Simulation summary

Compound & Symmetry & System & Method & Remark & Result \\
\hline
Cs$_2$LiInCl$_4$ & P4mm & selenium substitutional on chlorine (next to 1 Li), 1-in-16 replacement & SCAN & doubtful: it includes the strain energy of another functional's geometry & substitution energy 3.53 eV \\
HAlO$_2$ & - & 2D form & GGA-PBEsol & - & electron affinity 1.36 eV \\